Computed values

## MnP-type tungsten phosphide in Pnma, #62, Bi atom occupying a P lattice site, 1-in-16 replacement
PET-OMAD-S (machine-learned potential) results
substitution energy E_sub: 4.2 eV

## Nb3Ta4C7 in R-3m, #166, Ti atom occupying a Ta lattice site (site 1 of 2), Ti doping level: 25%
PBEsol results
DOS near E_F (about ±0.4 eV): 0.331 states/eV per atom

## La3Ga6Si5Ge in R3
r2SCAN results
E_f: -0.4 eV atom⁻¹

## Heusler AlCo2Ta, Ni atom occupying an Al lattice site, 1-in-8 replacement
PBEsol results
substitution energy E_sub: 1.1 eV

## CdZn4S5 in Imm2, (100) surface, 3.8 Å film
r2SCAN results
CBM depth below vacuum: 3.2 eV

## CdZn3S2Se2 in R3m
HSE12 results
theoretical maximum bandgap in the neighbourhood of the Fermi energy: 2.696 eV
theoretical E_gap (HOMO-LUMO): 2.696 eV

## YAgS2 in P2/m, (100) surface, 13.0 Å film
PBEsol results
CBM depth below vacuum: 3.3 eV

## Hf3RhCu2, (110) film, about 9 Å thick ({110} on the underlying cubic axes), with Au for the outermost Cu
r2SCAN results
DOS near E_F (about ±0.2 eV): 0.814 states/eV per atom

## LaCuNiGe2 in P4/nmm
PBEsol results
bulk modulus: 117 GPa

## Ag2TlAsS4 in I222, (010) surface, 10.1 Å film
HSE06 results
theoretical VBM–CBM gap: 2.2 eV

## Fe4Co4Ni5 in I4/m, neutral Co vacancy, 26-atom cell
r2SCAN results
DOS near E_F (about ±0.4 eV): 0.648 states/eV per atom
DOS spin polarization near E_F: -59.33 %
total spin moment per cell: 43.52 μB
highest spin magnetic moment among all atomic sites: 3.132 μB

## Lu4S5O3 in Cm, #8
PBEsol results
aggregate shear-wave velocity V_S: 2.045 km/s
Θ_D (elastic): 259.4 K

## ordered In0.5Al0.5BP2 in Pmm2, #25, neutral antisite Al on the P sublattice (site 2 of 3), supercell size: 32 atoms
r2SCAN results
average outward displacement of the defect's nearest neighbors: 0.220 Å
max. displacement of host atoms: 0.383 Å

## ordered Cd0.25Hg0.25Zn0.5Te in Cm, #8, Ga atom occupying a Hg lattice site, 1-in-4 replacement
PBEsol results
substitution energy E_sub: 0.4 eV

## sanguite (potassium copper trichloride) in P21/c, #14, (0 0 1) slab, t_film = 8.6 Å
vdW-DF2 results
remark: not the ground state; doubtful: it includes the strain energy of another functional's geometry
surface energy γ: 0.4 J/m^2

## HfGeN2O in Cc, (010) surface, 6.2 Å film
SG4 results
remark: doubtful: the cells may differ in a second way, such as a distortion that only some of them made, so their differences needn't come from the stated change
CBM depth below vacuum: 3.5 eV

## PdSe6I2 in P-1, sheet, 2 layers
HSE03 results
theoretical VBM–CBM gap: 1.7 eV

## PtBr2I2 in Cmmm, #65, Te atom occupying an I lattice site, 1-in-10 replacement
r²SCAN+D3(BJ)-ATM results
total spin moment per cell: 1 μB
highest spin magnetic moment among all atomic sites: 0.503 μB

## PdPtTi2 in Cmmm, #65
r2SCAN results
DOS near E_F (about ±0.4 eV): 1.051 states/eV per atom

## wadsleyite (Mg2SiO4) in Imma, Cr substituting for Si, 1 in 4
HSE06 results
remark: doubtful: two programs disagree under PBEsol
highest spin magnetic moment among all atomic sites: 1.874 μB

## MoTaZr2C4 in R3m, #160, (11-20) slab, t_film = 6.4 Å
r²SCAN+SOC results
remark: doubtful: it includes the strain energy of another functional's geometry
surface energy γ: 3.0 J/m^2

## GaY2Si2 in P4/mbm, #127, Sn atom occupying a Ga lattice site, 1-in-6 replacement
HSE06 results
substitution energy E_sub: 0.3 eV

## AlWNbTi in F-43m, #216, neutral antisite Ti on the W sublattice, supercell size: 32 atoms
HISS results
DOS near E_F (about ±0.4 eV): 0.378 states/eV per atom

## Te2Se in P63mc, #186, ultrathin sheet, 2 ML
r²SCAN+D4 results
remark: doubtful
E_vac − E_VBM: 5.9 eV

## PtPdSb2 in P-3m1, #164, Sn atom occupying a Sb lattice site, 1-in-18 replacement
PBEsol results
DOS near E_F (about ±0.4 eV): 0.503 states/eV per atom

## Zn3Be2Se5 in R3m, #160
MACE-MPA-0 (machine-learned potential) results
E_f: -0.7 eV atom⁻¹

## PbSnIn2Pt4Ba4Ge8 in I4mm, #107
MACE-MPA-0 (machine-learned potential) results
aggregate shear-wave velocity V_S: 1.774 km/s
Θ_D (elastic): 204.2 K

## Ga2NAs in R3m, neutral As vacancy, 28-atom cell
r2SCAN results
average outward displacement of the defect's nearest neighbors: -0.205 Å
max. displacement of host atoms: 0.453 Å

## AuCuRb10O4Te2 in I4/mmm, #139
BEEF-vdW results
theoretical VBM–CBM gap: 0.8 eV

## Ni3Pt4Co2 in C2/m, #12
PBEsol results
net spin moment: 0.8 μ_B/atom

## Ni5Sb2 in P-1, #2, Bi atom occupying a Sb lattice site (10-fold site), 1-in-8 replacement
OFR2 results
DOS near E_F (about ±0.4 eV): 0.784 states/eV per atom

## YLiS2 in I41/amd, #141, neutral Y vacancy, 32-atom cell, chemical potentials of the pure elements
r²SCAN+D3(BJ) results
energy of formation: 10.6 eV